When a C atom (in CHCuO2; bonded to H, 2 O and Cu) of the adsorbed product of the step O-Cu(hfac)* + HCOOH → O-Cu(O2CH)* + Hhfac (earlier: Cu(hfac)2 binds at O-H and loses hfac as Hhfac) on α-cristobalite SiO2(101) with 4.9 single silanols per nm² (coverage 0.61 per nm²) is calculated with r2SCAN+rVV10 (remark: the product may have lower forms), the bond length C-H is 1.09 Å, the shortest bond length C-O is 1.26 Å, the longest bond length C-O is 1.27 Å, the bond length C-Cu is 2.30 Å and the height above the adsorbate-free surface's top heavy atom is 2.1 Å.